First-principles data

compound	symmetry	method	remark	hole effective mass (harmonic mean over directions) [m0]
monoclinic CdZnW$_2$O$_8$	P2, no. 3	GGA-PBEsol	doubtful	1.058
monoclinic SnCSi$_2$O$_8$	C2, no. 5	GGA-PBE	doubtful	3.590